Computed values

first intermediate in the aqueous cleavage of the Si-O bond of Si(OSiH3)3-OSiH3 (a cluster model of SiO2) by HF with HCl, 3 further explicit waters, etchant at 1 mol/L, its parts already together, associative path; at this point: adduct; B3LYP-D4/C-PCM; Si–O distance to the leaving group 1.775 Å; interatomic distance between Si and F in the new bond 1.751 Å; angle between the newly bound group and the leaving group at the reaction center 179 deg
first transition state in the aqueous cleavage of the Si-O bond of Si(OH)3-OH by acid hydrolysis with H3O⁺, 2 further explicit waters, etchant at 1 mol/L, associative path; at this point: Si-O forms; B3LYP-D4/C-PCM; Si–O distance to the leaving group 1.741 Å; abs(ν_imag) 122 1/cm; incipient Si–O bond length 2.237 Å; angle between the incoming and leaving groups at the reaction center 178 deg
third transition state in the aqueous cleavage of the Si-O bond of Si(C(CH3)3)(OH)2-OSiH3 (a cluster model of a low-k film or a silane's monolayer) by HF with H3O⁺, 3 further explicit waters, etchant at 1 mol/L, its parts already together, associative path; at this point: H transfer; B3LYP-D4/C-PCM; Si–O distance to the leaving group 1.988 Å; abs(ν_imag) 508 1/cm
the first intermediate in the aqueous cleavage of the Si-O bond of SiF3-OAl(OH)2(H2O) (a cluster model of a silicate of Al) by HF2⁻, 3 further explicit waters, etchant at 1 mol/L, associative path; at this point: adduct; B3LYP-D4/C-PCM; Si–O distance to the leaving group 1.609 Å
iridium (Fm-3m), Si on one Ir site paired with O displaced from the center of a second, vacant Ir site, supercell size: 108 sites; DFT (r2SCAN); d(Si–O) in the lowest-energy structure found 1.70 Å
fourth transition state in the aqueous cleavage of the Si-O bond of Si(NH2)2(OH)-OSiH3 (a cluster model of silicon oxynitride) by HF2⁻ with NH4⁺, 3 further explicit waters, etchant at 1 mol/L, its parts already together, associative path; at this point: Si-O breaks; B3LYP-D4/C-PCM; Si–O distance to the leaving group 2.809 Å; abs(ν_imag) 82 1/cm
the third intermediate in the aqueous cleavage of the Si-O bond of Si(C6H5)(OH)2-OSiH3 (a cluster model of a low-k film or a silane's monolayer) by HF with H3O⁺, 3 further explicit waters, etchant at 1 mol/L, its parts already together, associative path; at this point: adduct; B3LYP-D4/C-PCM; Si–O distance to the leaving group 1.994 Å; interatomic distance between Si and F in the new bond 1.691 Å; angle between the newly bound group and the leaving group at the reaction center 174 deg
second transition state in the aqueous cleavage of the Si-O bond of Si(NH2)3-OSiH3 (a cluster model of silicon oxynitride) by HF with H3PO4, 3 further explicit waters, etchant at 1 mol/L, its parts already together, associative path; at this point: H transfer; B3LYP-D4/C-PCM; Si–O distance to the leaving group 1.652 Å; abs(ν_imag) 264 1/cm